Cs₈Ni₃O₈ (space group C2/m) by r2SCAN+U+rVV10 => elastic stiffness C11 32.8 GPa, elastic stiffness C12 15.4 GPa, elastic stiffness C13 15.8 GPa, elastic stiffness C22 52.0 GPa, elastic stiffness C23 18.5 GPa, elastic stiffness C33 38.9 GPa
Ba2Sr2CaTi5O15 (space group Pm) by r²SCAN => elastic stiffness C44 82.9 GPa, elastic stiffness C55 51.1 GPa, elastic stiffness C66 110 GPa, elastic stiffness C15 -11.4 GPa, elastic stiffness C25 -6.9 GPa, elastic stiffness C35 -40.4 GPa
C₁₄H₁₈CoN₁₂O₈ (space group P-1) by r2SCAN+rVV10 => elastic stiffness C44 13.6 GPa, elastic stiffness C55 6.3 GPa, elastic stiffness C66 14.2 GPa, elastic stiffness C14 -0.4 GPa, elastic stiffness C15 -1.6 GPa, elastic stiffness C16 -5.1 GPa
BiIn₃S₆ (space group P2₁/m) by r2SCAN+rVV10 => elastic stiffness C11 95.9 GPa, elastic stiffness C12 30.6 GPa, elastic stiffness C13 29.0 GPa, elastic stiffness C22 111 GPa, elastic stiffness C23 24.0 GPa, elastic stiffness C33 49.8 GPa
F₄MnSr (space group I4₁/a) by r2SCAN+U (remark: elastically unstable) => elastic stiffness C11 89.4 GPa, elastic stiffness C12 59.1 GPa, elastic stiffness C13 31.7 GPa, elastic stiffness C33 81.6 GPa, elastic stiffness C44 14.5 GPa, elastic stiffness C66 -56.5 GPa
C₄H₁₆Fe₃N₄Se₄ (space group C2/c) by r2SCAN+rVV10 => elastic stiffness C44 14.3 GPa, elastic stiffness C55 13.5 GPa, elastic stiffness C66 12.0 GPa, elastic stiffness C15 -2.2 GPa, elastic stiffness C25 0.3 GPa, elastic stiffness C35 0.8 GPa
Al₈Mn₄Y (space group I4/mmm) by r²SCAN => elastic stiffness C11 238 GPa, elastic stiffness C12 29.3 GPa, elastic stiffness C13 32.6 GPa, elastic stiffness C33 201 GPa, elastic stiffness C44 76.1 GPa, elastic stiffness C66 72.8 GPa
Mn₂Te₆Ti (space group C2/m) by r2SCAN+rVV10 => elastic stiffness C44 14.7 GPa, elastic stiffness C55 14.9 GPa, elastic stiffness C66 13.2 GPa, elastic stiffness C15 7.0 GPa, elastic stiffness C25 -1.2 GPa, elastic stiffness C35 8.8 GPa
AgCrHfS4 (space group P2/m) by r²SCAN => elastic stiffness C44 5.4 GPa, elastic stiffness C55 15.1 GPa, elastic stiffness C66 45.4 GPa, elastic stiffness C15 -0.6 GPa, elastic stiffness C25 3.5 GPa, elastic stiffness C35 5.9 GPa
CrP₂S₇ (space group C2) by r2SCAN+rVV10 => elastic stiffness C46 -0.2 GPa
SiTaZr (space group I4/mmm) by r²SCAN => elastic stiffness C11 212 GPa, elastic stiffness C12 179 GPa, elastic stiffness C13 84.0 GPa, elastic stiffness C33 337 GPa, elastic stiffness C44 91.8 GPa, elastic stiffness C66 159 GPa
MgPt₆Zn₅ (space group Immm) by r²SCAN => elastic stiffness C44 86.0 GPa, elastic stiffness C55 109 GPa, elastic stiffness C66 86.5 GPa
Bi₂La₆Sb₃Te (space group C2/m) by r2SCAN+rVV10 => elastic stiffness C44 60.6 GPa, elastic stiffness C55 26.6 GPa, elastic stiffness C66 22.6 GPa, elastic stiffness C15 17.4 GPa, elastic stiffness C25 -9.4 GPa, elastic stiffness C35 -7.8 GPa
La2W2O9 (space group P-1) by r²SCAN => elastic stiffness C45 5.7 GPa, elastic stiffness C46 3.0 GPa, elastic stiffness C56 -1.5 GPa
BiAlF6 (space group R-3) by r²SCAN => elastic stiffness C15 -17.6 GPa
Mn₃Pd₅ (space group Cmmm) by r²SCAN => elastic stiffness C44 77.6 GPa, elastic stiffness C55 91.4 GPa, elastic stiffness C66 97.5 GPa
Se₄Zr₅ (space group I4/m) by r²SCAN => elastic stiffness C11 115 GPa, elastic stiffness C12 67.6 GPa, elastic stiffness C13 61.4 GPa, elastic stiffness C33 149 GPa, elastic stiffness C44 53.5 GPa, elastic stiffness C66 27.9 GPa
C₄H₉Br₂NO₂Pb₂ (space group P-1) by r2SCAN+rVV10 => elastic stiffness C45 0.9 GPa, elastic stiffness C46 0.3 GPa, elastic stiffness C56 -0.9 GPa
W3Rh5 (space group Amm2) by r²SCAN => elastic stiffness C11 582 GPa, elastic stiffness C12 186 GPa, elastic stiffness C13 204 GPa, elastic stiffness C22 557 GPa, elastic stiffness C23 185 GPa, elastic stiffness C33 518 GPa
Cu₆MgZn₆ (space group Immm) by r²SCAN => elastic stiffness C11 182 GPa, elastic stiffness C12 69.3 GPa, elastic stiffness C13 80.6 GPa, elastic stiffness C22 223 GPa, elastic stiffness C23 61.8 GPa, elastic stiffness C33 202 GPa
Mg₂O₇Te₂ (space group Cm) by r²SCAN (remark: elastically unstable) => elastic stiffness C46 21.1 GPa
C3H14FInN2O6P2 (space group P-1) by r2SCAN+rVV10 => elastic stiffness C24 0.0 GPa, elastic stiffness C25 -3.6 GPa, elastic stiffness C26 -0.8 GPa, elastic stiffness C34 -0.5 GPa, elastic stiffness C35 0.6 GPa, elastic stiffness C36 -4.0 GPa
As₃Ca₄ (space group Pbam) by r2SCAN+rVV10 => elastic stiffness C11 86.2 GPa, elastic stiffness C12 23.9 GPa, elastic stiffness C13 26.9 GPa, elastic stiffness C22 68.1 GPa, elastic stiffness C23 32.2 GPa, elastic stiffness C33 99.3 GPa
NbCoSi (space group Pnma) by r²SCAN => elastic stiffness C44 157 GPa, elastic stiffness C55 150 GPa, elastic stiffness C66 174 GPa